Computed values

compound  space group  system  method  remark  result
clean GaAs(001) β2(2×4)  -  reaction Sb(CH3)3(g) → Sb(CH3)2* + CH3* (dissociative adsorption; Sb(CH3)2 goes to the As atom and CH3 to the Ga atom) at a threefold atom at the trench's edge and the dimer atom that it bears (bare Ga and bare As), 2.55 nm² cell  HSE06-D3(BJ)//r2SCAN+rVV10  r2SCAN+rVV10 missed its lab check on barriers; a higher saddle may lie on the way; a lower path may exist  activation energy with respect to the adsorbed reactant 1.94 eV; E_TS relative to separated reactants 0.40 eV; reverse reaction barrier 2.09 eV
interstitial-type Cl defect near the boundary of non-crystalline HfO₂ on non-crystalline InGaZn₄O₇  -  3.2 Å into the amorphous InGaZn4O7 from interface 2, bonded to 3 Hf + 1 In + 1 Zn at charge +3, bonded to 2 Zn at charge -1  TASK  one site in one model; not converged with the cell's size; the same calculation in HSE06 missed its lab check  U_eff (q = 0) -0.17 eV
m-ZrO₂  -  gallium–titanium complex (Ga_Zr–Ti_Zr), charge 0, spin 1/2, about C1 symmetry, nucleus: Ga with 4 O at 1.90 to 1.99 Å, part of the defect, 2.61 Å from the atom with the most spin  DD-PBE0 on HSE06 geometries  a lower, rearranged state exists  ⁶⁹Ga quadrupole coupling constant 25.8 MHz; integrated spin magnetization in the atom's Voronoi volume -0.004 electrons
4H-SiC (0001) bearing a single OH on each uppermost Si atom  -  ordered monolayer of the silanetriol C12H25F3O3Si (O-H* + R-Si(OH)3 → O-Si(OH)2R* + H2O, R = 12,12,12-trifluorododecyl), 3.49 molecules per nm², 2 per cell  rev-vdW-DF2  this kind of calculation missed its lab check; on the hexagonally stacked one of this polytype's two terraces; such tilts were far too large; the silanes aren't cross-linked  mean θ_tilt (tail axis to surface normal) 50.5 degrees
wurtzite Al₀.₇₅Sc₀.₂₅N co-doped with Si on 4.17% of cation sites and C on 4.17% of anion sites  -  stress-free, one quasi-random Al34Sc12Si2C2N46 cell, uniform polarization reversal through the layered hexagonal structure  r2SCAN+rVV10  -  average displacement of the anions with respect to the cations 1.082 Å; Z* of an anion averaged over its travel -3.06 e
amorphous Ga-Zn oxide (Ga:Zn = 1:1)  -  O atom (bonded to 1 Ga and 2 Zn; 3.56 Å from the defect) (the higher in coupling of 2 such) at an O vacancy holding one H (charge +1; as H on metal; the missing O was bonded to 2 Ga and 1 Zn; nearest metals Ga at 1.8 Å, Zn at 2.0 Å, Ga at 2.8 Å, Ga at 3.5 Å and Ga at 3.6 Å)  LAK on r2SCAN geometries  such values missed their lab check; a learned potential made the glass  nuclear quadrupole coupling constant C_Q of ¹⁷O 4.54 MHz
glassy Ga₂O₃  -  O atom (of a hydroxyl; neighbours Ga at 1.87 Å (which has 4 O), Ga at 1.98 Å (5 O); H at 0.967 Å; 0.97 Å from the defect) at interstitial H (charge +1; as a hydroxyl; nearest metals Ga at 2.4 Å, Ga at 2.4 Å, Ga at 2.8 Å, Ga at 3.0 Å and Ga at 3.3 Å), 1 eV broadening, energy scale calibrated to ZnO's measured peak  r2SCAN with half a core hole  such values missed their lab check; a learned potential made the glass  O K-edge XANES peak energy (peak 5 of 5) 547.0 eV
theta-Al2O3  C2/m  Ga on Al's site next to Mg on Al's site, charge +1, spin 1, on the Al site with 4 O at a mean 1.77 Å and the Al site with 6 O at a mean 1.93 Å, about C1 symmetry, nucleus: Mg with 6 O at 1.94 to 2.12 Å, part of the defect, 2.12 Å from the atom with the most spin  HSE06  -  ²⁵Mg nuclear quadrupole coupling constant -9.87 MHz; η_Q 0.74; integrated spin magnetization in the atom's Voronoi volume -0.007 electrons; site-projected net spin of s character (PAW sphere) -0.002 electrons; l = 1 component of the spin population in the atom's PAW sphere -0.002 electrons; integrated d spin density inside the atomic PAW sphere -0.001 electrons
solid C9H27Ge3P (SMILES [CH3][Ge]([CH3])([CH3])[P]([Ge]([CH3])([CH3])[CH3])[Ge]([CH3])([CH3])[CH3])  -  molecular crystal, space group P21/c, 4 formula units per primitive cell, hypothetical packing copied from the Si analogue  rev-vdW-DF2  -  frequency of the lowest optical mode at the Γ point 16 cm⁻¹
hydrogen adatom on Si-terminated WSi₂(112) (tetragonal) bearing 6.4 preadsorbed CH groups per square nanometre  -  1.24 nm² cell  r2SCAN+rVV10//rev-vdW-DF2  the same calculation in rev-vdW-DF2 missed its lab check on clean surfaces; the surface itself rearranges  formation energy referenced to gas-phase H₂ -0.55 eV; change in E_ads with respect to the pristine surface (positive = less strongly bound) 0.13 eV
InP  F4̄3m  Cu substituting for In at the In core of a 90° Shockley partial, Burgers vector 1/6⟨112⟩, line along ⟨110⟩, glide plane (111), core structure: glide set, with the double-period reconstruction, one defect per 16.7 Å of line  r2SCAN  this method missed its lab check in Si  binding energy to the dislocation, positive if they attract, Fermi level 64% of the way up the gap, charge 0 at the core and -2 in the bulk 1.11 eV; defect–dislocation interaction energy at defect charge q = +1, with attraction counted as positive 2.26 eV; defect–dislocation interaction energy at defect charge q = 0, with attraction counted as positive 1.72 eV
the aqueous cleavage of the Ti-N bond of Ti(OH)3-NHTi(OH)3 (a cluster model of the oxidised surface of a nitride of Ti) by NH3  -  3 further explicit waters, etchant at 1 mol/L, a path on which the metal first binds the new group  LC-ωPBE-D3(BJ)/SMD//B3LYP-D4  this method missed its lab check; the metal has fewer neighbors than in many solids, so may react far more easily than its film; the metal may hold too few waters; ωB97M-V's barriers on metals are below measured ones; forms with a further bridge, which can be much lower, were left out  free energy of activation ΔG_act (25 °C, max. rise from reactants or any prior minimum) 35.2 kJ mol⁻¹; base-10 logarithm of the per-bond Eyring rate in s⁻¹ at 25 °C and an etchant concentration of 1 mol L⁻¹ 6.6
zircon (ZrSiO₄)  -  phosphorus on the silicon site, charge 0, spin 1/2, about Cs symmetry, nucleus: O with 1 P at 1.52 Å and 2 Zr at 2.28 to 2.31 Å, 2.28 Å from the atom with the most spin  r2SCAN on HSE06 geometries  this charge is never the stable one  ¹⁷O C_Q -5.13 MHz; integrated spin magnetization in the atom's Voronoi volume 0.029 electrons
β-Si₃N₄(0001) surface with 6.0 OH and 6.0 NH groups per nm²  -  N atom (in C10H31N5Ta, which has no bond to the surface; bonded to H, 2 C and Ta; donating an H bond to O) of reacted Ta(NMe2)5 (turned into C10H31N5Ta (with H from the slab, with no bond to the surface)), coverage 0.67 per nm²  r2SCAN on r2SCAN+rVV10 geometries  the surface is metastable, as it has a lower form; other products may be lower  ground-state Bader charge of N -1.26 e; Bader charge of N with the core hole (hole charge included) -1.23 e; change in adsorbate Bader electron population from the ground state to the core-hole state (overestimates electron transfer) 0.10
low quartz (SiO₂)  -  hafnium–sodium complex (Hf_Si–Naᵢ), charge 0, spin 1/2, about C1 symmetry, nucleus: Na with 6 O at 2.12 to 2.47 Å, part of the defect, 3.2 Å from the atom with the most spin  HSE06  this charge is never the stable one; the isotropic part lacks core polarization  ²³Na HFC principal value A_i (smallest in magnitude) 16.0 MHz; principal component of the sodium-23 hyperfine interaction with the second-largest magnitude 16.2 MHz; ²³Na A-tensor eigenvalue with the largest absolute value 17.7 MHz
adsorbed CH₃ on the rhodium (111) surface already bearing 1.9 methylcyclopentadienyl groups per square nanometer  -  1.57 nm² cell  optB88-vdW//rev-vdW-DF2  the same calculation in rev-vdW-DF2 missed its lab check on clean surfaces  chemisorption or physisorption energy (negative if bound) -2.01 eV
bare RuO2(110)  -  ordered monolayer of C6H6O (R-OH → RO* + H*, R = phenyl, H* on a surface anion), 5.1 molecules per nm², 2 per cell  optB88-vdW on rev-vdW-DF2 geometries  not checked against measurements; r2SCAN+rVV10's magnetism here may be an artefact; noisy by about 0.05 eV  work function of the bare surface 5.75 eV
tetragonal (P42/nmc) Hf0.5Zr0.5O2 with Se on 6.25% of the anion sites  -  stress-free, one quasi-random Hf16Zr16O60Se4 cell  LDA  not checked against measurements; the tetragonal cell is distorted, and is tetragonal only on average  ⟨ε_∞⟩ 6.02
TaAs  I4₁md  free-standing (001) slab, 1.17 nm thick,, 8 atomic layers, unlike faces with the top one Ta-terminated, with 8.4 F atoms/nm² adsorbed in an ordered layer on the top face  r2SCAN  -  perpendicular offset Δz of F above the highest-lying atom of the film 1.87 Å; closest contact distance from adsorbed fluorine to any tantalum atom 1.87 Å
adsorbate-free ZrN(100)  -  ordered monolayer of the amine C4H11N (R-NH2 → RNH2*, R = butyl), 4.77 molecules per nm², 1 per cell  rev-vdW-DF2  this kind of calculation missed its lab check  monolayer thickness (top atom of the uncoated surface to top atom of the molecules, excluding H) 7.0 Å
amorphous In-Zn oxide (In:Zn = 1:5)  -  O atom (bonded to 1 In and 2 Zn; to 2 In and 2 Zn without the defect; 2.34 Å from the defect) at an O vacancy (charge +2; the missing O was bonded to 1 In and 2 Zn; nearest metals In at 2.1 Å, Zn at 2.3 Å, Zn at 2.4 Å, Zn at 3.1 Å and Zn at 3.1 Å)  r2SCAN  not checked against measurements; a learned potential made the glass; without the cell's charged background, about 0.2 eV higher per unit of positive charge; with the core hole its sign may differ  initial-state O 1s core-level binding energy shift relative to the O average in the defect-free film -0.38 eV; initial-state O 1s core-level shift (CLS) from the same atom's binding energy in the pristine structure 0.03 eV
the aqueous cleavage of the Ge-O bond of Ge(OH)F2-OSiH3 (a cluster model of SiGe's oxide) by HF  -  3 further explicit waters, etchant at 1 mol/L, associative path  LC-ωPBE-D3(BJ)/SMD//B3LYP-D4  this method missed its lab check  Gibbs free energy of the first transition state (Ge-F bond formation and 2 H transfers) relative to the separated reactants at 25 °C 26.6 kJ mol⁻¹; Gibbs free energy of the first intermediate (adduct) relative to the separated reactants at 25 °C -7.0 kJ mol⁻¹; Gibbs free energy of TS2 (Ge–O bond formation with H transfer) relative to the separated reactants at 25 °C 6.6 kJ mol⁻¹; Gibbs free energy of the second intermediate (adduct) relative to the separated reactants at 25 °C -24.5 kJ mol⁻¹; ΔG(separated reactants → TS3) at 25 °C with 2 H transfers in TS3 -2.3 kJ mol⁻¹; ΔG(INT3, adduct) vs. separated reactants at 25 °C -7.2 kJ mol⁻¹
gaseous ZnMe(OtBu)  -  name: (tert-butoxo)(methyl)zinc  binary-encounter-Bethe (BEB) theory on G0W0 levels//ωB97X-D3(BJ)  not checked against measurements  total cross section for ionization by electron impact at 70 eV 19.3 Å²; total cross section for ionization by electron impact at 100 eV 19.1 Å²; total cross section for ionization by electron impact at 200 eV 15.9 Å²; total cross section for ionization by electron impact at 500 eV 9.81 Å²; total cross section for ionization by electron impact at 1000 eV 6.12 Å²
NaCl-type ZnO with 4.17% Na and 4.17% Al substitution on the cation sublattice  -  stress-free, one quasi-random Zn44Na2Al2O48 cell  HSE06 on r2SCAN+rVV10 geometries  this method missed its lab check  calculated band-gap energy (counting any defect levels) 2.84 eV
GaN  -  manganese–nitrogen complex (Mn_Ga–Nᵢ), charge -1, spin 2, about Cs symmetry, nucleus: Ga with 4 N at 1.89 to 1.96 Å, 3.21 Å from the atom with the most spin, mean of 2 alike  DD-PBE0 on HSE06 geometries  the isotropic part lacks core polarization  ⁶⁹Ga isotropic hyperfine coupling 9.13 MHz; ⁶⁹Ga anisotropic hyperfine parameter b (A∥ = a + 2b) 0.49 MHz
oxygen vacancy with F added, close to the interface between SiO₂ and 4H-SiC(112̄0)  -  0.6 Å into the amorphous SiO2 from interface 1  HISS  one site in one model; a metastable level in HSE06; the same calculation in HSE06 missed its lab check  thermodynamic transition level ε(+1/0) relative to the 4H-SiC valence band maximum 3.33 eV; thermodynamic transition level ε(0/-1) relative to the 4H-SiC valence band maximum 2.21 eV
a-In-Zn-O (cation ratio In:Zn = 1:2)  -  O atom (bonded to 2 In and 2 Zn; 2.76 Å from the defect) at interstitial H (charge +1; as a hydroxyl; nearest metals Zn at 2.2 Å, In at 2.5 Å, In at 2.7 Å, Zn at 2.8 Å and Zn at 2.9 Å)  LAK on r2SCAN geometries  such values missed their lab check; a learned potential made the glass  nuclear quadrupole coupling constant C_Q of ¹⁷O 2.73 MHz
a-In-Zn-O (cation ratio In:Zn = 1:1)  -  Zn atom (neighbours O at 1.85 and 1.94 Å; H at 1.58 Å; nearest metal Zn at 2.88 Å; 1.58 Å from the defect) at an O vacancy with one H 2.0 Å away (charge -1; as H on metal; the missing O was bonded to 1 In and 3 Zn; the metals nearest to the vacant site are In at 1.6 Å, Zn at 1.9 Å, Zn at 2.1 Å, Zn at 2.6 Å and Zn at 3.3 Å)  HSE06 ΔSCF on r2SCAN geometries  not checked against measurements; a learned potential made the glass; it may ionize in a larger cell; metals trap two of the electrons, and in HSE06 such forms are almost never as stable as charge +1; without the cell's charged background, about 0.2 eV higher per unit of positive charge  Zn 2p core-level binding energy shift relative to the Zn average in the defect-free film 0.58 eV
monoclinic HfO₂  P2₁/c  vacancy–vacancy complex (Vac_O–Vac_O), on the O site with 4 Hf neighbours at a mean 2.20 Å and the O site with 4 Hf neighbours at a mean 2.20 Å, net spin 1 μB at charge -1 and 0 μB at charge -2  r2SCAN  the spin is unsure; the host also self-traps holes; such energies were too low in their lab check  vertical emission energy for radiative capture of a hole by the defect in charge state -2 3.90 eV
reaction Ti(CH3CH(CH3)O)4* + H* → Ti(CH3CH(CH3)O)3* + CH3CH(CH3)OH* on Si/Ti-terminated Ti5Si3(0001)  -  -  RPBE//rev-vdW-DF2  the program warned about an electronic state; the saddle is only one stage's, and another may be higher; a much lower path may exist; DFT didn't follow the whole path  activation energy relative to the separately adsorbed reactants 2.93 eV
amorphous As2Se3  -  reaction As-Se + HCl → As-Cl + H-Se of one molecule with one As-Se bond, at one 2.42 Å bond picked as typical, with the attacked As bonded to 3 Se, and the leaving Se to 2 As at an angle of 100° to the bond  r2SCAN+rVV10  not checked against measurements; a learned potential made the glass  energy of the molecular precursor state relative to the gas-phase molecule plus the empty glass 0.80 eV
polar orthorhombic (Pca21) ZrO₂ with Mg on 6.25% of the cation sites and W on 6.25% of the cation sites  -  stress-free, one quasi-random Zr28Mg2W2O64 cell  HSE06  -  ⟨ε^S⟩, static relative permittivity 26.7; static relative permittivity ε_r along the long axis a at constant strain 21.2; ε_22(0), electronic plus ionic, at fixed strain 28.8; ε_c at fixed strain (static, polar axis) 30.2